Cu₃Ni₂Y₂ (C2/m, monoclinic), (100) surface plane, 8.8 Å thick film
functional: r²SCAN+rVV10
computed band gap: 0.0 eV

AuBaGe₂ (Cmcm, orthorhombic)
functional: DFT-LDA
density of states within about 0.2 eV of the Fermi level: 0.414 states/eV per atom

Sn₃Pt₁₂Ti (P4/mmm, tetragonal), Ga replacing Sn (Ga_Sn) (site 1 of 2), 1 out of 6
functional: r2SCAN meta-GGA
density of states within about 0.4 eV of the Fermi level: 0.362 states/eV per atom

ZnPt₂RhO₆ (Cmmm, orthorhombic)
functional: DFT (PBEsol)
density of states within about 0.4 eV of the Fermi level: 0.300 states/eV per atom
spin polarisation near the Fermi level: -21.27 %
largest spin moment on one atom: 0.275 μB

ordered In₀.₈Al₀.₂As (I4̄, tetragonal), (100) surface plane, 9.5 Å thick film
functional: DFT (PBEsol)
computed smallest direct gap: 0.919 eV

ordered Mn₂IrRh₂PtAl₁.₅Ga₀.₅ (Fmm2, orthorhombic)
functional: DFT (PBEsol)
density: 11.89 g/cm³
mean distance to the nearest neighbour: 2.589 Å
lattice constant a: 8.494 Å
lattice constant b: 8.497 Å
lattice constant c: 12.05 Å
mean distance from Al to its 14 nearest neighbours: 2.775 Å

Ge₂BiSbSe₅ (Cm, monoclinic), neutral Bi on the Sb site (Bi_Sb), 36-atom host supercell, chemical potentials taken from the elemental phases
functional: DFT (PBEsol)
defect formation energy: -0.2 eV

wolframite-type NbScO₄, Y replacing Sc (Y_Sc), 1 out of 4
functional: HSE06 hybrid DFT
substitution energy: -0.1 eV